Simulation summary

| formula | system | method | remark | result |
|---|---|---|---|---|
| amorphous In-Ga oxide (In:Ga = 1:2) | O atom (bonded to 3 In and 1 Ga; 3.84 Å from the defect) at interstitial H (charge -1; as a hydroxyl; nearest metals Ga at 2.4 Å, In at 2.7 Å, Ga at 2.8 Å, Ga at 3.1 Å and Ga at 3.2 Å) | LAK on r²SCAN geometries | such values missed their lab check; a learned potential made the glass; metals trap two of the electrons, and in HSE06 such forms are almost never as stable as charge +1; includes a lasting rearrangement of the glass | NQCC C_Q for ¹⁷O 3.09 MHz |
| amorphous indium-gallium oxide (1:5 In:Ga) | O atom (bonded to 1 In and 3 Ga at 1.86 to 2.40 Å), defect-free, quenched sample 7 | LAK on r²SCAN geometries | such values missed their lab check; a learned potential made the glass; the sign means little, as η is near 1 | NQCC C_Q for ¹⁷O 2.43 MHz |
| amorphous indium-zinc oxide (1:1 In:Zn) | O atom (bonded to 4 Zn; 3.73 Å from the defect) at an O vacancy with one H 3.6 Å away (charge -1; as H on metal; the missing O was bonded to 1 In and 3 Zn; the metals nearest to the vacant site are In at 2.0 Å, Zn at 2.1 Å, In at 2.4 Å, In at 2.6 Å and Zn at 3.1 Å) | r2SCAN | such values missed their lab check; a learned potential made the glass; it may ionize in a larger cell; metals trap two of the electrons, and in HSE06 such forms are almost never as stable as charge +1 | NQCC C_Q for ¹⁷O 2.59 MHz; EFG tensor asymmetry 0.48 |
| amorphous-phase Ga$_{2}$O$_{3}$ | O atom (bonded to 3 Ga at 1.84 to 1.90 Å) (the higher in coupling of 2 such), defect-free, quenched sample 6 | r²SCAN with semicore states | such values missed their lab check; a learned potential made the glass | NQCC C_Q for ¹⁷O 5.25 MHz |
| amorphous gallium-zinc oxide (5:1 Ga:Zn) | O atom (bonded to 3 Ga; 3.53 Å from the defect) at interstitial H (charge +1; as a hydroxyl; nearest metals Ga at 2.3 Å, Ga at 2.4 Å, Ga at 2.7 Å, Ga at 2.9 Å and Ga at 3.1 Å) | LAK on r²SCAN geometries | such values missed their lab check; a learned potential made the glass | NQCC C_Q for ¹⁷O 4.92 MHz |
| amorphous In-Ga-Zn-O (In:Ga:Zn = 4:1:1) | O atom (neighbours Zn at 1.89 Å (which has 3 O), Ga at 1.94 Å (5 O), Zn at 2.09 Å (4 O), In at 2.17 Å (6 O); 2.84 Å from the defect) at an O vacancy holding one H (charge +1; as H on metal; the missing O was bonded to 3 In and 1 Zn; nearest metals In at 2.2 Å, In at 2.3 Å, Zn at 2.5 Å, In at 2.6 Å and Ga at 3.3 Å) | r2SCAN | such values missed their lab check; a learned potential made the glass | NQCC C_Q for ¹⁷O 3.92 MHz; EFG tensor asymmetry 0.48 |
| amorphous In-Ga-Zn oxide (In:Ga:Zn = 1:1:2) | O atom (bonded to 2 Ga and 1 Zn; 2.60 Å from the defect) at interstitial H (charge +1; as a hydroxyl; nearest metals Ga at 2.5 Å, In at 2.6 Å, In at 2.7 Å, Ga at 2.9 Å and Zn at 3.0 Å) | LAK on r²SCAN geometries | such values missed their lab check; a learned potential made the glass | NQCC C_Q for ¹⁷O 4.62 MHz |
| amorphous indium-zinc oxide (1:3 In:Zn) | O atom (bonded to 4 Zn; 3.97 Å from the defect) at interstitial H (charge -1; as a hydroxyl; nearest metals Zn at 2.4 Å, Zn at 2.7 Å, Zn at 2.7 Å, In at 2.8 Å and In at 2.9 Å) | HSE06 on r²SCAN geometries | such values missed their lab check; a learned potential made the glass; it may ionize in a larger cell; metals trap two of the electrons, and in HSE06 such forms are almost never as stable as charge +1; includes a lasting rearrangement of the glass | NQCC C_Q for ¹⁷O -1.56 MHz |
| amorphous indium-gallium oxide (1:1 In:Ga) | O atom (bonded to 1 In and 2 Ga at 1.85 to 2.14 Å), defect-free, quenched sample 5 | LAK on r²SCAN geometries | such values missed their lab check; a learned potential made the glass | NQCC C_Q for ¹⁷O -5.43 MHz |
| amorphous In-Zn oxide (In:Zn = 2:1) | O atom (bonded to 3 In and 1 Zn; 2.82 Å from the defect) at an O vacancy holding one H (charge -1; as H on metal; the missing O was bonded to 3 In; nearest metals In at 1.9 Å, In at 2.0 Å, In at 2.7 Å, Zn at 3.0 Å and Zn at 3.1 Å) | HSE06 on r²SCAN geometries | such values missed their lab check; a learned potential made the glass; it may ionize in a larger cell; metals trap two of the electrons, and in HSE06 such forms are almost never as stable as charge +1 | NQCC C_Q for ¹⁷O 2.31 MHz |
| amorphous indium-gallium oxide (3:1 In:Ga) | O atom (bonded to 2 In and 1 Ga; to 3 In and 1 Ga without the defect; 2.64 Å from the defect) at interstitial H (charge +1; as a hydroxyl; nearest metals In at 2.6 Å, In at 2.6 Å, In at 2.6 Å, In at 2.8 Å and In at 3.2 Å) | LAK on r²SCAN geometries | such values missed their lab check; a learned potential made the glass; includes a lasting rearrangement of the glass | NQCC C_Q for ¹⁷O -3.73 MHz |
| amorphous Ga-Zn oxide (Ga:Zn = 1:5) | O atom (bonded to 2 Ga and 2 Zn at 1.86 to 2.17 Å), defect-free, quenched sample 6 | r²SCAN with semicore states | such values missed their lab check; a learned potential made the glass | NQCC C_Q for ¹⁷O 3.74 MHz |
| amorphous In-Ga-Zn-O (In:Ga:Zn = 5:1:6) | O atom (bonded to 1 In, 1 Ga and 2 Zn; 3.72 Å from the defect) at interstitial H (charge -1; as H on metal; nearest metals Zn at 1.6 Å, In at 2.0 Å, Zn at 2.4 Å, Zn at 2.6 Å and Zn at 3.2 Å) | r2SCAN | such values missed their lab check; a learned potential made the glass; usually not the lowest form at this charge; includes a lasting rearrangement of the glass | NQCC C_Q for ¹⁷O 1.66 MHz; EFG tensor asymmetry 0.55 |
| amorphous gallium-zinc oxide (1:2 Ga:Zn) | O atom (bonded to 1 Ga and 2 Zn; 2.99 Å from the defect) at an O vacancy with one H 3.9 Å away (charge -1; as H on metal; the missing O was bonded to 1 Ga and 3 Zn; the metals nearest to the vacant site are Zn at 1.5 Å, Zn at 1.6 Å, Zn at 1.8 Å, Zn at 2.0 Å and Zn at 3.3 Å) | r2SCAN | such values missed their lab check; a learned potential made the glass; metals trap two of the electrons, and in HSE06 such forms are almost never as stable as charge +1; the sign means little, as η is near 1 | NQCC C_Q for ¹⁷O -3.93 MHz; EFG tensor asymmetry 0.94 |
| amorphous indium-gallium oxide (2:1 In:Ga) | O atom (bonded to 2 In and 1 Ga at 1.86 to 2.17 Å), defect-free, quenched sample 6 | r²SCAN with semicore states | such values missed their lab check; a learned potential made the glass | NQCC C_Q for ¹⁷O 4.58 MHz |
| amorphous In-Ga-Zn-O (In:Ga:Zn = 3:1:1) | O atom (bonded to 2 In and 1 Ga; 3.36 Å from the defect) at an O vacancy with one H 2.2 Å away (charge -1; as H on metal; the missing O was bonded to 4 In; the metals nearest to the vacant site are In at 1.8 Å, In at 2.0 Å, In at 2.4 Å, In at 2.6 Å and In at 3.7 Å) | HSE06 on r²SCAN geometries | such values missed their lab check; a learned potential made the glass; it may ionize in a larger cell; metals trap two of the electrons, and in HSE06 such forms are almost never as stable as charge +1 | NQCC C_Q for ¹⁷O 5.53 MHz |
| amorphous In-Ga-Zn oxide (In:Ga:Zn = 4:2:3) | O atom (neighbours Ga at 1.93 Å (which has 3 O), Zn at 2.06 Å (5 O), In at 2.11 Å (6 O), In at 2.30 Å (6 O); 3.07 Å from the defect) at an O vacancy (charge 0; the missing O was bonded to 1 In, 1 Ga and 1 Zn; nearest metals Ga at 1.7 Å, Zn at 1.9 Å, In at 2.4 Å, Zn at 3.0 Å and Zn at 3.5 Å) | LAK on r²SCAN geometries | such values missed their lab check; a learned potential made the glass | NQCC C_Q for ¹⁷O -2.07 MHz; EFG tensor asymmetry 0.61 |
| amorphous In-Ga-Zn-O (In:Ga:Zn = 2:1:2) | O atom (neighbours Ga at 1.83 Å (which has 4 O), Zn at 1.93 Å (5 O), In at 2.27 Å (6 O); H at 2.24 Å; 2.24 Å from the defect) at an O vacancy with one H 2.9 Å away (charge -1; as H on metal; the missing O was bonded to 2 Ga and 1 Zn; the metals nearest to the vacant site are In at 2.1 Å, In at 2.1 Å, Zn at 2.2 Å, Zn at 3.3 Å and Ga at 3.4 Å) | LAK on r²SCAN geometries | such values missed their lab check; a learned potential made the glass; it may ionize in a larger cell; metals trap two of the electrons, and in HSE06 such forms are almost never as stable as charge +1; includes a lasting rearrangement of the glass | NQCC C_Q for ¹⁷O 4.81 MHz; EFG tensor asymmetry 0.14 |
| amorphous indium-zinc oxide (1:2 In:Zn) | O atom (bonded to 3 In and 1 Zn at 2.04 to 2.40 Å), defect-free, quenched sample 4 | LAK on r²SCAN geometries | such values missed their lab check; a learned potential made the glass | NQCC C_Q for ¹⁷O 4.28 MHz |
| amorphous In-Ga-Zn-O (In:Ga:Zn = 2:1:3) | O atom (bonded to 3 In and 1 Zn; 3.04 Å from the defect) at an O vacancy holding one H (charge +1; as H on metal; the missing O was bonded to 2 In, 1 Ga and 1 Zn; nearest metals Ga at 1.7 Å, In at 2.2 Å, In at 2.5 Å, Zn at 2.5 Å and Ga at 3.2 Å) | r2SCAN | such values missed their lab check; a learned potential made the glass | NQCC C_Q for ¹⁷O 2.80 MHz; EFG tensor asymmetry 0.46 |
| amorphous gallium-zinc oxide (2:1 Ga:Zn) | O atom (bonded to 3 Ga; 2.71 Å from the defect) at an O vacancy holding one H (charge +1; as H on metal; the missing O was bonded to 2 Ga and 1 Zn; nearest metals Ga at 2.1 Å, Zn at 2.4 Å, Ga at 2.5 Å, Ga at 2.6 Å and Zn at 3.2 Å) | LAK on r²SCAN geometries | such values missed their lab check; a learned potential made the glass | NQCC C_Q for ¹⁷O 4.98 MHz |
| amorphous In-Ga-Zn-O (In:Ga:Zn = 2:1:1) | O atom (bonded to 1 In and 2 Ga; 3.41 Å from the defect) at interstitial H (charge -1; as a hydroxyl; nearest metals In at 2.4 Å, Ga at 2.5 Å, In at 2.8 Å, In at 2.8 Å and In at 3.2 Å) | HSE06 on r²SCAN geometries | such values missed their lab check; a learned potential made the glass; it may ionize in a larger cell; metals trap two of the electrons, and in HSE06 such forms are almost never as stable as charge +1; includes a lasting rearrangement of the glass; the sign means little, as η is near 1 | NQCC C_Q for ¹⁷O 5.11 MHz |
| amorphous In-Ga-Zn-O (In:Ga:Zn = 5:1:3) | O atom (bonded to 4 In; 2.89 Å from the defect) at an O vacancy (charge 0; the missing O was bonded to 2 In and 2 Zn; nearest metals Zn at 1.6 Å, Zn at 1.7 Å, In at 2.0 Å, In at 2.3 Å and Ga at 3.3 Å) | HSE06 on r²SCAN geometries | such values missed their lab check; a learned potential made the glass; the structure isn't a minimum in HSE06 | NQCC C_Q for ¹⁷O 3.17 MHz |
| amorphous In-Ga-Zn-O (In:Ga:Zn = 1:4:1) | O atom (bonded to 2 In and 2 Ga; to 2 In and 1 Ga without the defect; 3.20 Å from the defect) at interstitial H (charge -1; as H on metal; nearest metals Ga at 1.8 Å, In at 1.9 Å, Ga at 2.2 Å, Ga at 3.2 Å and Ga at 3.3 Å) | LAK on r²SCAN geometries | such values missed their lab check; a learned potential made the glass; usually not the lowest form at this charge; includes a lasting rearrangement of the glass | NQCC C_Q for ¹⁷O 2.47 MHz |
| amorphous indium-zinc oxide (1:5 In:Zn) | O atom (bonded to 4 Zn; 3.55 Å from the defect) at an O vacancy (charge 0; the missing O was bonded to 2 In and 2 Zn; nearest metals In at 1.7 Å, Zn at 1.9 Å, Zn at 2.1 Å, In at 2.9 Å and Zn at 3.2 Å) | LAK on r²SCAN geometries | such values missed their lab check; a learned potential made the glass; it may ionize in a larger cell | NQCC C_Q for ¹⁷O -2.69 MHz |
| amorphous gallium-zinc oxide (1:1 Ga:Zn) | O atom (bonded to 2 Ga and 2 Zn; 3.87 Å from the defect) at interstitial H (charge +1; as a hydroxyl; nearest metals Ga at 2.4 Å, Zn at 2.5 Å, Ga at 2.6 Å, Zn at 3.1 Å and Zn at 3.1 Å) | LAK on r²SCAN geometries | such values missed their lab check; a learned potential made the glass; includes a lasting rearrangement of the glass | NQCC C_Q for ¹⁷O 3.29 MHz |
| amorphous In-Ga-Zn-O (In:Ga:Zn = 2:3:1) | O atom (bonded to 2 In and 2 Zn; 3.87 Å from the defect) at interstitial H (charge -1; as H on metal; nearest metals Ga at 1.7 Å, In at 1.9 Å, Ga at 2.8 Å, Ga at 3.0 Å and Ga at 3.0 Å) | HSE06 on r²SCAN geometries | such values missed their lab check; a learned potential made the glass; usually not the lowest form at this charge | NQCC C_Q for ¹⁷O -2.95 MHz |
| amorphous In-Ga-Zn-O (In:Ga:Zn = 10:1:1) | O atom (bonded to 3 In; 2.70 Å from the defect) (the lower in coupling of 2 such) at an O vacancy with one H 2.1 Å away (charge -1; as H on metal; the missing O was bonded to 3 In and 1 Zn; the metals nearest to the vacant site are In at 1.6 Å, In at 1.8 Å, Zn at 2.4 Å, In at 2.8 Å and In at 3.5 Å) | LAK on r²SCAN geometries | such values missed their lab check; a learned potential made the glass; it may ionize in a larger cell; metals trap two of the electrons, and in HSE06 such forms are almost never as stable as charge +1 | NQCC C_Q for ¹⁷O 4.67 MHz |
| amorphous InGaZnO4 (cooled at 270 K/ps) | O atom (bonded to 2 In, 1 Ga and 1 Zn; 2.78 Å from the defect) at an O vacancy with one H 3.5 Å away (charge -1; as H on metal; the missing O was bonded to 1 In and 3 Zn; the metals nearest to the vacant site are In at 1.6 Å, In at 1.8 Å, Zn at 2.0 Å, Zn at 3.6 Å and In at 3.9 Å) | r2SCAN | such values missed their lab check; a learned potential made the glass; metals trap two of the electrons, and in HSE06 such forms are almost never as stable as charge +1; includes a lasting rearrangement of the glass; the sign means little, as η is near 1 | NQCC C_Q for ¹⁷O 3.42 MHz; EFG tensor asymmetry 0.99 |